Formula; Method; Remark; Shortest bond from adsorbate Mo to surface Si [Å]; Shortest bond from adsorbate Mo to surface Mo [Å]; Shortest bond from adsorbate Br to surface Si [Å]; Shortest bond from adsorbate O to surface Si [Å]; Shortest bond from adsorbate O to surface Mo [Å]; Longest Mo-Br bond length within the adsorbate [Å]
MoOBr₂/t-MoSi₂(112) (Si-terminated); rev-vdW-DF2; some starts fell apart, so it may be short-lived; 2.47; 3.10; 2.43; 1.66; 2.31; 2.68